Computed values

Task: estimate the DFT (r2SCAN) result for the (10-10) surface plane of Cu2YbLiP2 (space group P-3m1, no. 164) (13.6 Å film) (remark: doubtful).
Answer: work function Φ 4.92 eV

Q: What does HSEsol give for the (010) surface plane of Hf2YCa3As6 (space group C2/m, no. 12) (11.9 Å film)?
A: The work function Φ is 4.75 eV.